Calculated properties

Calculations on BiGa(BO<sub>3</sub>)<sub>2</sub> [C2, monoclinic] with HSE yield an E<sub>form</sub> of -2.06 eV/atom.
Calculations on ZrCl<sub>3</sub> [R-3c, rhombohedral] with r2SCAN+rVV10 yield a net magnetization of 0.25 μB/atom.